Computed values

TASK run on interstitial O atom in the vicinity of the a-Al2O3/a-InGaZn4O7 interface, depth of 0.3 Å in amorphous Al2O3 from interface 2, 3 Al neighbor(s) in charge state 0, 3 Al neighbor(s) in charge state -2 (remark: one site in one model; a metastable level in HSE06; the defect moves or rebonds away from this site; not converged with the cell's size; the same calculation in HSE06 missed its lab check) finished: defect level (0/-1) above E_V of a-InGaZn4O7 = 0.68 eV, defect level (-1/-2) above E_V of a-InGaZn4O7 = 0.41 eV
r2SCAN run on N replacing O near the interface of an amorphous HfO2 layer on amorphous InGaZn4O7, distance to interface 2 = 1.9 Å, in a-InGaZn4O7, nearest neighbors 1 × Ga, 1 × In, 2 × Zn (remark: one site in one model; one charge is only metastable; the glass itself may hold the carrier; includes a wider rearrangement of the stack; not converged with the cell's size; the same calculation in HSE06 missed its lab check) finished: defect level (+3/+2) above E_V of a-InGaZn4O7 = 2.14 eV, defect level (+1/0) above E_V of a-InGaZn4O7 = -0.13 eV